rev-vdW-DF2//r2SCAN+rVV10 run on Cu2O(100) with a bridging OH density of 5.6 nm⁻², as a model of the native oxide on Cu, reaction O-H* + MoCl5 → O-MoCl4* + HCl at a full inhibitor layer of (dimethylamino)trimethylsilane (bound by SiMe3(NMe2) + H* → SiC3H9* + C2H7N; 2.8 per nm²), surface cell area 1.43 nm² (remark: not checked against measurements; an unconfirmed saddle) finished: ΔE_TS (vs. separated reactants) = 1.61 eV, ΔE‡ shift of the TS level by the inhibitor (inhibited − uninhibited, best site on each) = 3.10 eV
r2SCAN+rVV10 run on bare wurtzite ZnO(10-10), ligand transfer O* + CF4 → O-CF3* + F*, which hands F to a top Zn atom (originally bonded to 3 O), 1.34 nm² cell finished: fluorine-zinc distance in the transition-state geometry, for the bond that forms = 1.95 Å, carbon-oxygen distance in the transition-state geometry, for the bond that forms = 2.07 Å, C-F separation at the saddle point (bond broken in the reaction) = 1.81 Å, lower bound for the TS imaginary mode (magnitude) = 328 cm-1
rev-vdW-DF2//r2SCAN+rVV10 run on OH-covered a-SiO2 with 4.1 OH nm⁻², reaction O-H* + (O)2WF4* → (O)3WF3* + HF (later ligand exchange; following O-H* + WF6 → O-WF5* + HF and then O-H* + O-WF5* → (O)2WF4* + HF; the grafted W is bonded to two O of the surface), 1.45 nm² supercell (remark: not checked against measurements; may be largely strain; one patch of a glass that a learned potential made) finished: ΔE_rxn (separated products) = 1.06 eV, ΔE(ads. products), pre-desorption reaction energy = 1.96 eV
RPBE//rev-vdW-DF2 run on loss of one H atom from adsorbed C2H6 to the surface, forming C2H5* and H*, on Si-terminated WSi2(112) in the tetragonal phase (remark: the reactant is unbound in this method, so this means little) finished: intrinsic activation energy of the surface step, from the adsorbed reactant = 1.48 eV
r2SCAN+rVV10 run on CO on the 0.5 ML threefold-O (2×1) precovered W(110) surface, associative (non-dissociative) adsorption at 0.88 nm⁻² finished: deformation energy of the surface = 0.30 eV, E(adsorbate in adsorbed geometry) − E(relaxed free adsorbate) = 0.06 eV, adsorbate-slab interaction energy, excluding deformation energies = -1.85 eV, non-local van der Waals contribution to the adsorption energy = -0.19 eV, change in zero-point energy upon adsorption = 0.07 eV, highest harmonic wavenumber of the adsorbate = 1940 cm-1
r2SCAN meta-GGA run on PtAl (space group P213), interstitial O (remark: not checked against measurements) finished: defect formation energy relative to the lowest-energy O site at the Pt-rich limit where a native defect becomes spontaneous = 0.06 eV, defect formation energy relative to the lowest-energy O site at the Al-rich limit where a native defect becomes spontaneous = 2.04 eV, formation energy relative to the most stable O site, at the midpoint of the chemical potential range = 1.05 eV
HSE06 hybrid DFT run on oxygen vacancy in amorphous In–Ga–Zn–O (In:Ga:Zn = 3:1:2), O site with 3 In + 1 Zn neighbours, averaged over 4 sites, E_F = CBM, ½O2 reference (remark: a learned potential made the glass; not checked against measurements) finished: E^f (q = +2) = 2.26 eV
r2SCAN meta-GGA run on polar orthorhombic (Pca21) ZrO2 with Mg on 3.12% of the cation sites and compensating vacancies on 1.56% of the O sites, relaxed lattice parameters and positions (zero stress), one Zr31MgO63 SQS, no configurational averaging (remark: not checked against measurements) finished: mean optical dielectric constant = 4.95
r2SCAN+rVV10 run on two-layer vdW heterostructure stacked AbA CaC with WSe2 beneath H-MoSTe (Te-Mo-S from the bottom), bottom-up stacking notation, uppercase anions, strained into a commensurate 1×1 cell (remark: not checked against measurements) finished: energy relative to AbA BcB stacking = -5.38 meV per unit cell, interlayer distance between facing atomic planes = 3.480 Å, ΔV (top vacuum − bottom vacuum) = -1419.0 mV, rigid-layer shear mode frequency = 14.8 cm-1, ω_LBM (rigid layers) = 25.8 cm-1, electron transfer between the layers (positive when the upper layer gains electrons) = -3.92 ×10¹² cm⁻²
r2SCAN+rVV10 run on cell of 8 TiO2 units in the α-PbO2 structure with 1 Ti exchanged for Sc and 1 O for Cl, lowest-energy configuration found, zero stress, space group P1 (remark: not checked against measurements; the α-PbO2-type cell's phonons weren't tested) finished: min. lattice const. = 4.683 Å, middle lattice parameter = 4.983 Å, longest unit-cell edge = 5.617 Å, volume per f.u. = 32.69 Å3, Δr_max from ideal atomic positions = 0.42 Å
r2SCAN meta-GGA run on InGaZnO4 in the amorphous phase, O atom (bonded to 2 In and 2 Zn; 2.66 Å from the defect) at interstitial H (charge +1; as a hydroxyl; nearest metals Ga at 2.5 Å, Zn at 2.5 Å, Zn at 2.5 Å, Zn at 2.6 Å and Ga at 3.0 Å) (remark: not checked against measurements; a learned potential made the glass; without the cell's charged background, about 0.2 eV higher per unit of positive charge; with the core hole its sign may differ) finished: initial-state O 1s core-level binding energy shift relative to the O average in the defect-free film = 0.42 eV, change in the atom's initial-state O 1s binding energy on introducing the defect = 0.20 eV
r2SCAN+rVV10 run on (Sr, Zr)-codoped w-AlN with Sr on 8.33% and Zr on 8.33% of cation sites, relaxed lattice parameters and positions (zero stress), one Al40Sr4Zr4N48 SQS, no configurational averaging finished: clamped static relative permittivity perpendicular to the c axis = 9.40, clamped static relative permittivity along the c axis = 11.77
r2SCAN meta-GGA run on interstitial O in a stack of amorphous SiO2 between Mo(110) electrodes with 1.8 more O per nm², interface 1, 7.6 Å from the electrode's outer plane, in the amorphous SiO2 film, 8.9×10¹³ /cm² (remark: one site in one model; the defect moves or rebonds away from this site; includes another atom's leaving its site) finished: stable charge state for E_F at the electrode Fermi level = -2 e, change in the electrode's Bader electron count caused by the defect = -0.95, Bader partial charge of O = -1.69 e, closest-neighbor bond length of the O atom, to Si = 1.58 Å
r2SCAN on r2SCAN+rVV10 geometries run on free-standing (101) slab of tetragonal (P42/nmc) HfO2 with 6 cation layers, indexed on a 3.6 × 3.6 × 5.2 Å cell, 1×2 cell, bare, doped with 2 Al for Hf and 1 O vacancy per 89 Å² cell, dopants in the middle layers (remark: not checked against measurements; the doped film is only metastable) finished: energy of solution with corundum consumed and monoclinic HfO2 released = 0.816 eV per Al, absolute change in vacuum-level offset upon doping = 0.20 eV
DFT (PBEsol) run on Si3N4(0001) (β phase, clean surface), band of the C-H stretch of CH3 bonded to N (the highest in wavenumber of 3 such; one mode per cell) at the reacting site after the step Hf(NEtMe)4 → Hf(NEtMe)3* + NEtMe*, 1.5 nm² surface cell (remark: such values missed their lab check in r2SCAN+rVV10; the product may have lower forms) finished: harmonic wavenumber = 3007 cm-1
r2SCAN+rVV10//rev-vdW-DF2 run on surface reaction Al(CH3CH(CH2)CH3)2(ads) → Al(CH3CH(CH2)CH3)(ads) + CH3CH(CH2)CH3(ads) on IrAl(110) with Al/Ir termination (remark: this method puts whole depositions too far uphill) finished: energy change of the surface reaction, each species adsorbed on its own = -0.32 eV
DFT (PBEsol) run on zinc-blende BP (space group F-43m), Ge on B's site, charge +1 (remark: from a small supercell, whose images affect the defect strongly) finished: interatomic separation r(Ge-P) for the 4 P atoms closest to Ge = 2.21 Å, Ge–P stretching force constant for the 4 nearest P neighbors = 14.3 eV/Å²
ωB97M(2)//PBE0-D3(BJ) run on the gas-phase reaction InPh3 → InPh2 + Ph (remark: not checked against measurements) finished: bond strength as the dissociation enthalpy at T = 298 K = 322.7 kJ/mol
PBE0-D3(BJ)/SMD//B3LYP-D4 with no outer waters and a literature proton hydration energy run on aqueous equilibrium C10H14N2O8²⁻ ⇌ C10H13N2O8³⁻ + H⁺, ligand, in any protonation state: ethylenediaminetetraacetate (remark: the same calculation in ωB97M-V/SMD missed its lab check; the method's mean absolute error on like measurements is 3.8 log units) finished: pKa (25 °C) = 14.0
PBEsol ΔSCF on r2SCAN+rVV10 geometries run on bare RuAl(110), surface Ru atom (bonded to H, 6 Al and 4 Ru, and to C and In of the adsorbate; 0.2 Å above the adsorbate-free surface's top heavy atom; one of 2 alike) beside intact adsorbed InMe3, coverage 1.00 per nm² (remark: its lab check passed, but had no case like this; its calibration, in a metal, may not carry over; at best metastable, as a reacted form is lower) finished: Ru 3d5/2 BE (vs. E_F, one-point calibration to experiment) = 278.93 eV
HSE06 + Boltzmann transport with a constant relaxation time run on Ba-Mg compound Ba2Mg17 (space group R-3m), r2SCAN lattice parameters and atomic positions (remark: the same calculation in r2SCAN missed its lab check on Hall coefficients for a constant mean free path) finished: initial slope dρ_H/dB of the ordinary Hall resistivity for B ∥ a at 295 K (negative if electron-like) = 2.69 ×10⁻¹⁰ m³/C, initial slope dρ_H/dB of the ordinary Hall resistivity at 295 K for B ∥ c (negative if electron-like) = 7.56 ×10⁻¹⁰ m³/C, ordinary Hall effect (OHE) coefficient averaged over orientations at 295 K (weak field, negative for electrons) = 4.31 ×10⁻¹⁰ m³/C
HSE06 hybrid DFT run on an N vacancy near the interface of SiO2 on GaN(1-100), 0.6 Å into the GaN from interface 2, at a site bonded to 3 Ga + 1 Si (remark: one site in one model; a metastable level; the defect moves or rebonds away from this site; includes a wider rearrangement of the stack; not converged with the cell's size; this method missed its lab check; includes rebonding) finished: vertical charge transition level above the GaN VBM (charge +2 → +1) = 3.14 eV, relaxation energy after the vertical transition from charge +2 to +1 = 2.12 eV, offset ΔQ of the potential energy minima in the configuration coordinate diagram, +2/+1 = 17.5 amu^½ Å
r2SCAN+rVV10//rev-vdW-DF2 run on reaction Rh(acac)(cod)* + O* → Rh(CH3C(O)CHC(CH2)O)(cod)* + OH* on Rh(211), acac: acetylacetonate, cod: 1,5-cyclooctadiene (remark: this method puts whole depositions too far uphill; the slab's lower magnetic state isn't used) finished: energy change of the surface reaction, each species adsorbed on its own = -1.38 eV
r2SCAN on r2SCAN+rVV10 geometries run on Ta in place of Hf at the 180° domain wall on (010) in polar orthorhombic (Pca21) Hf0.5Zr0.5O2, with the tetragonal pattern kept and the polar layers in register, cations ordered in planes that alternate along c, charge +1, defect at (0, 0, 0) of the non-polar parent's cell, one defect per 53 Å² of wall, wall moving with oxygen staying in its cation tetrahedron (remark: not checked against measurements) finished: ΔE‡ for motion of the undefected domain wall, same area of wall = 0.158 eV
r2SCAN+rVV10 run on free-standing (001) slab of tetragonal (P42/nmc) Hf0.5Zr0.5O2 with 6 cation layers, 3.6 x 3.6 x 5.2 Å reference cell for hkl, interleaved Hf and Zr planes, top and bottom surfaces each with 4 H2O adsorbed per 26 Å² cell (remark: this method missed its lab check; the film left that phase as it relaxed, and what it became depends on the search) finished: energy of adsorption on the initially bare film, per H2O (negative when energetically favoured) = -1.179 eV
RPBE//rev-vdW-DF2 run on Mo(110) with adsorbed CHCHCHCHCCC (remark: the same calculation in rev-vdW-DF2 missed its lab check) finished: formation energy with CH4(g) and H2(g) as reference states = 8.06 eV
r2SCAN + SOC run on barium rhodium germanide BaRhGe3 (space group I4mm), r2SCAN lattice parameters and atomic positions finished: G/A (ballistic) across (001) = 0.401 ×10¹⁵ S/m², G/A (ballistic) across (100) = 0.341 ×10¹⁵ S/m², G/A (ballistic) across (110) = 0.332 ×10¹⁵ S/m², G/A (ballistic) across (101) = 0.368 ×10¹⁵ S/m², G/A (ballistic) across (111) = 0.346 ×10¹⁵ S/m²
DFT (PBEsol) run on polar o-phase of HfO2 (Pca2₁), (011) film, +1% biaxial strain, homogeneous switching via Pbcm with O crossing the cation planes (remark: not checked against measurements) finished: switching barrier E_b = 170.6 meV per formula unit, half of the polarisation reversal 2P_s along the c-axis = 69.0 μC/cm2
r2SCAN+rVV10 run on a-Si2N2O (1.7 NH2 nm⁻², 3.4 OH nm⁻², 3.4 NH nm⁻²), etch step (*NH)2(*O)Si(OH) + HF(g) → (*NH)(*O)SiF(OH) + *NH2 (HF breaking the Si-N back bond), at the silicon atom that originally has 1.62 and 1.66 Å Si-O bonds and 1.70 and 1.73 Å Si-N bonds, losing the 1.73 Å bond, 1.18 nm² per cell (remark: one patch of a glass that a learned potential made; one site of one small amorphous model; the surface is metastable, as it has a lower form) finished: E_HOMO − E_vac of the slab before reaction = -5.58 eV, position of the slab's lowest empty level prior to reaction, with the vacuum level set to zero = -1.14 eV, change in outward dipole moment per cell from the initial surface to the transition state = -0.31 e Å, net charge on the reacting N atom at the transition state from Hirshfeld population analysis = -0.21 e
r2SCAN+rVV10 run on unsupported (001) nanosheet comprising 6 cationic layers of orthorhombic Pca21-HfO2, polar axis: c, cell: 1×2 (52 Å²), adsorbates per cell: 2 OH⁻ on the positive face and 2 H⁺ on the negative, doping per cell: 1 Si_Hf, dopant position: outermost cation layer of the positive face (remark: not checked against measurements; sensitive to the arrangement of H) finished: change in vacuum-level offset upon doping (positive-polarization face minus negative-polarization face) = -0.24 eV
rev-vdW-DF2 run on silicon atom replacing tellurium in a free-standing 2H-MoTe2 monolayer (remark: such values missed their lab check) finished: ε(−/0) − E_v = 1.13 eV, E_c − ε(−/0) = -0.02 eV, (0/-1) charge transition level relative to the vacuum level = -3.95 eV
optB88-vdW//r2SCAN+rVV10 run on bare (0001) face of ruthenium, reaction Ru(chd)(CO)3 → Ru(chd)(CO)3* (between the inhibitors; Ru(chd)(CO)3 = tricarbonyl(1,3-cyclohexadiene)ruthenium) at a full inhibitor layer of ethanol (bound by EtOH → C2H5O* + ½ H2; 5.7 per nm²), less one molecule per cell,, surface cell area 1.57 nm² (remark: not checked against measurements; the top may be a constrained point on the way into the layer) finished: ΔE_TS (vs. separated reactants) = 0.40 eV, ΔE‡ (from the adsorbed state) = 1.28 eV